Simulation summary

Task: estimate the rev-vdW-DF2 result for the surface reaction CCHCHCHCC(ads) + O(ads) → CCCHCHCC(ads) + OH(ads) on Ir(100) (remark: this method missed its lab check).
Answer: barrier height from the separately adsorbed reactants 1.63 eV

Task: estimate the rev-vdW-DF2 result for the reaction cyclo[CCH2CH2CHCHCH2CH2CH]* + O* → cyclo[CCH2CH2CHCHCH2CHCH]* + OH* on Rh(100) (remark: this method missed its lab check).
Answer: barrier height from the separately adsorbed reactants 1.01 eV

Task: estimate the rev-vdW-DF2 result for the surface reaction CH3C(CH2)O(ads) + O(ads) → CH3C(CH)O(ads) + OH(ads) on W(110) (remark: this method missed its lab check).
Answer: barrier height from the separately adsorbed reactants 1.32 eV

Q: What does RPBE//rev-vdW-DF2 give for the reaction SiH4* + I* → SiH3* + HI* on Si/Ti-terminated Ti5Si3(0001) (remark: the program warned about an electronic state; a much lower path may exist; the path's real top is probably higher; only an estimate, as no saddle converged)?
A: The barrier height from the separately adsorbed reactants is 3.15 eV.